Computed values

We ran r2SCAN on Ni₁₂Sn₃Bi in P4/mmm and found that its plasma frequency is 2.14 eV, its rms Fermi velocity is 3.01 ×10⁵ m/s, its resistivity times mean free path is 33.8 ×10⁻¹⁶ Ω m², its lowest plasma frequency is 1.81 eV, its highest plasma frequency is 2.28 eV and its resistivity times mean free path along best axis is 29.1 ×10⁻¹⁶ Ω m².
When V₇Fe in I4/mmm is calculated with r2SCAN, the states at the Fermi level per eV per atom of its element (V 3d) is 0.96 and the states at the Fermi level per eV per atom of its element (Fe 3d) is 0.47.
When C4H12O10Sr in P-1 is calculated with r2SCAN+rVV10, the energy of formation is -1.2 eV/atom.
When V₈Rh in I4/mmm is calculated with r2SCAN, the volume is 13 Å³/atom.
We ran r2SCAN+rVV10 on Na4Si2Te5 in P-1 and found that its mean Bader charge (Na) is 0.85 e, its mean Bader charge (Si) is 0.74 e and its mean Bader charge (Te) is -0.97 e.
When TiPd9Te2 in P4/mmm is calculated with r2SCAN, the states at the Fermi level per eV per atom of its element (Ti 3d) is 0.79, the states at the Fermi level per eV per atom of its element (Pd 4d) is 0.51, the states at the Fermi level per eV per atom of its element (Te 5s) is 0.052 and the states at the Fermi level per eV per atom of its element (Te 5p) is 0.93.
When Sr₂CaAs₂ in P3̄m1 is calculated with HSE06, the computed least direct gap is 1.23 eV and the computed band gap with spin-orbit coupling is 1.09 eV.
When Li₄MnGeO₆ in C2 is calculated with r2SCAN+U, the net moment is 0.0 μB/atom.
When A-site-ordered perovskite BiCu₃Cr₄O₁₂ is calculated with r2SCAN+U, the bulk modulus is 225 GPa.
We ran r2SCAN+rVV10 on TlAg₂IrCl₆ in R3̄ and found that its nearest neighbours (Ir–Cl) is 2.35 Å, its nearest neighbours (Ag–Cl) is 2.72 Å and its nearest neighbours (Tl–Cl) is 3.18 Å.
We ran r2SCAN on CoRh₄CuGa₂ in P4/mmm and found that its mean Bader basin volume (Co) is 10.1 Å³, its mean Bader basin volume (Rh) is 15.7 Å³, its mean Bader basin volume (Cu) is 10.4 Å³ and its mean Bader basin volume (Ga) is 10.8 Å³.
When CrFeB in Fmmm is calculated with r2SCAN, the energy of formation is -0.2 eV/atom.
We ran r2SCAN on InNbS₂ in P6̄m2 and found that its interband ε2 (3 eV) is 11 and its interband ε2 (5 eV) is 12.
We ran r2SCAN on LaPuN₃ in P1̄ and found that its energy of formation is -1.3 eV/atom.
We ran r2SCAN on ScMgIn in P6̄2m and found that its absorption of a small sphere in water (400 to 700 nm) is 19 μm²/μm³ and its absorption of a small sphere in water (700 to 1350 nm) is 3.8 μm²/μm³.
We ran HSE06 on half-Heusler LiAlSn and found that its computed least direct gap is 1.73 eV, its computed band gap with spin-orbit coupling is 0.31 eV and its computed least direct gap with spin-orbit coupling is 1.58 eV.